DFT results

gaseous Ni(NMe2), name: (dimethylamido)nickel by ωB97M-V//ωB97X-D3(BJ) (remark: a ground state's spin is unsure) => contribution of nickel 4s atomic orbitals to the molecular orbital holding the excess electron in the relaxed anion 61 %, contribution of nitrogen 2p atomic orbitals to the molecular orbital holding the excess electron in the relaxed anion 6 %, contribution of nitrogen 2s atomic orbitals to the molecular orbital holding the excess electron in the relaxed anion 4 %, added-electron orbital character not attributable to occupied free-atom shells (geometry-optimized anion) 24 %, rms radius of the added electron's orbital at the anion equilibrium geometry 2.2 Å